{"compound": "wurtzite-type Zn0.67Mg0.33O containing Y at 8.33% of cation sites and charge-balancing cation vacancies at 4.17% of cation sites", "system": "zero stress, one Zn26Mg16Y4O48 special quasirandom structure (SQS)", "method": "DFT (PBEsol)", "remark": "the same calculation in r2SCAN+rVV10 missed its lab check", "high-frequency dielectric constant perpendicular to the c axis": 4.00, "out-of-plane optical dielectric constant (parallel to c)": 4.10}
{"compound": "TiN(100) (clean surface)", "system": "tris(dimethylamino)(methyl)silane adsorbed, slab cell with a surface area of 1.16 nm²", "method": "r2SCAN+rVV10", "minimum N(molecule)–Ti(surface) distance [Å]": 2.57, "adsorption-induced elongation of the molecule's longest-stretched Si-N bond [%]": 4, "Bader charge of the adsorbate [e]": -0.09}
{"compound": "gas-phase reaction MoOF4 + Si(OCH3)(OSiH3)3 → MoO(CH3O)F3 + SiF(OSiH3)3", "system": "second reactant: a molecular model of a methoxy group; surface modeled: silica", "method": "transition-state theory with Eckart tunneling on PBE0-D3(BJ)//ωB97X-D3(BJ)", "remark": "not checked against measurements; overstated, as the saddle lies below the reactants", "log10 rate constant (cm3 molecule-1 s-1, 100 °C, high-P limit)": -18.8, "log10 rate constant (cm3 molecule-1 s-1, 200 °C, high-P limit)": -18.4, "log10 rate constant (cm3 molecule-1 s-1, 300 °C, high-P limit)": -18.1, "log10 rate constant (cm3 molecule-1 s-1, 400 °C, high-P limit)": -17.9}
{"compound": "transition state in the aqueous cleavage of the Si-C bond of Si(OH)3-CH2CH2SiH3 (a cluster model of SiC or SiCO) by water", "system": "3 further explicit waters, in pure water, direct path with no adduct; at this point: Si-O forms, Si-C breaks and 4 H transfers", "method": "B3LYP-D4/C-PCM", "r(Si–C_leaving) [Å]": 2.211, "absolute value of the imaginary frequency [cm-1]": 1287, "forming Si–O bond distance [Å]": 1.759, "angle between the forming bond and the leaving-group bond [degrees]": 175}
{"compound": "BLaNNi", "space_group": "#129", "system": "r2SCAN-relaxed structure", "method": "HSE06 + Boltzmann transport with a constant mean free path", "remark": "the same calculation in r2SCAN missed its lab check", "apparent charge-carrier density from the modulus of the mean Hall constant at 295 K [×10²² cm⁻³]": 4.09, "Hall mobility at 295 K divided by the mean free path in nm [cm²/(V s)]": 1.13}
{"compound": "ScSi", "space_group": "#63", "system": "scandium monovacancy (V_Sc)", "method": "r2SCAN + transition-state theory with r2SCAN vibrations", "remark": "this method missed its lab check on diffusion in compounds", "log10 Dd ∥ b (defect diffusivity in cm²/s, T = 300 °C)": -25.5}
{"compound": "freestanding HfO2 thin film with (111) orientation and 5 cation layers derived from the R3 bulk structure", "system": "indexed on a 5.1 × 5.1 × 5.1 Å cell, with 2 H2O taken up on each face per 44 Å² cell, faces named by its polarization as cut", "method": "r2SCAN+rVV10", "remark": "not checked against measurements; the film left that phase as it relaxed, and what it became depends on the search", "half the slab's total excess 2D stress along the 7.13 Å lattice vector (tensile positive) [N/m]": -0.20, "surface excess stress per side of the slab, at right angles to the 7.13 Å cell axis (negative if compressive) [N/m]": -0.35, "excess shear stress abs(σ12) per slab surface (axis 1 along the 7.13 Å lattice vector) [N/m]": 5.01}
{"compound": "Ru–ring bond cleavage in adsorbed Ru(cyclo[C(CHCH3)CHCHCHCHCH]) on Ru(10-11), giving Ru* and cyclo[C(CHCH3)CHCHCHCHCH]*", "method": "optB88-vdW//rev-vdW-DF2", "remark": "this method puts whole depositions too far uphill", "ΔrE for separately adsorbed species [eV]": -0.23}